Simulation summary

We ran r2SCAN+rVV10 on the band of the In-O stretch of OH bonded to Hf and In (mixed with the skeletal bend at Hf bonded to three Cl and two O; skeletal bend at OH bonded to three In; one mode per cell) at the reacting site after the step O-H* + HfCl4 → O-HfCl3* + HCl on hydroxylated (111) surface of bixbyite In₂O₃ with a bridging OH density of 3.4 nm⁻² (cell covering 1.8 square nanometres) (remark: such values missed their lab check in r2SCAN+rVV10; the product may have lower forms; less sure, as it couples to atoms that were held) and found that its harmonic wavenumber is 393 cm-1 and its harmonic wavenumber with D in place of H is 384 cm-1.
When the reaction O(surface) + F2(g) → 2 F(surface) + 1/2 O2(g) on rearranged F-bearing amorphous SiO₂ surface in which 2.8 O atoms per nm² have each been replaced by 2 F (simulation cell with a 1.45 nm² cross-section parallel to the surface) is calculated with rev-vdW-DF2//r2SCAN+rVV10 (remark: not checked against measurements; one patch of a glass that a learned potential made), the mean reaction energy (from zero up to this coverage) is -3.97 eV.
We ran DD-PBE0 on substitutional N on the O site in amorphous In-Zn-O (In:Zn = 2:1) (averaged over sites) (remark: a learned potential made the glass; not checked against measurements, and a related check on crystals missed; the sites that gave a value needn't be typical) and found that its reaction energy of filling the O vacancy (negative if favourable) (from ½N2, charge 0 when empty and -1 when filled, Fermi level at the conduction band minimum) is 1.03 eV.
When a slab model of the monoclinic HfO₂ (100) surface (P21/c, free-standing, 6 cation layers) (unpassivated) is calculated with r2SCAN+rVV10 (remark: not checked against measurements; the k-mesh can miss a band edge), the ionisation energy (mean of both faces) is 7.56 eV, the electron affinity (mean of both faces) is 3.37 eV and the calculated band gap (counting any surface states) is 4.19 eV.
We ran LDA on r2SCAN+rVV10 geometries on a slab model of the monoclinic HfO₂ (1̄11) surface (P21/c, free-standing, 6 cation layers) (Hf-site Ba doping in the outermost metal layer, 1 Ba and 1 vacant O site per 44 Å² of film, uncapped) (remark: not checked against measurements) and found that its solution energy (taking up rock-salt BaO and giving off monoclinic HfO2) is -1.244 eV per Ba and its change on doping in the vacuum-level step (face near the dopants minus far face) is -1.87 eV.
When a Ga atom (bonded to 5 O; 2.50 Å from the defect) at an O vacancy (charge 0; the missing O was bonded to 1 In, 1 Ga and 2 Zn; nearest metals Zn at 1.6 Å, In at 1.9 Å, Zn at 2.3 Å, Ga at 2.5 Å and Zn at 3.2 Å) in amorphous multicomponent oxide with In, Ga and Zn cations in a mole ratio of 1:1:2 is calculated with r2SCAN (remark: not checked against measurements; a learned potential made the glass; it may ionize in a larger cell; includes a lasting rearrangement of the glass; with the core hole its sign may differ), the initial-state Ga 1s binding-energy shift (relative to its element's mean in the defect-free film) is -0.09 eV and the initial-state Ga 1s binding-energy shift (relative to the same atom without the defect) is 0.27 eV.
We ran non-spin-polarized r2SCAN+rVV10//rev-vdW-DF2 on the reaction CH2NH2* → CH2* + NH2* on θ-CuAl2(001) (remark: the same calculation in rev-vdW-DF2 missed its lab check; these minima needn't be the lowest) and found that its forward barrier from the local minimum just before the transition state is 1.264 eV and its reverse barrier from the local minimum just after the transition state is 2.393 eV.
When Zn on Si's site in diamond cubic Si (Fd-3m) (charge 0, spin 1, about C3v symmetry, nucleus: Zn with 4 Si at 2.34 to 2.45 Å, part of the defect and with the most spin) is calculated with r2SCAN on HSE06 geometries (remark: the ground state is unsure; sensitive to the k-mesh), the net spin on the atom (in its Voronoi cell) is 0.207 electrons.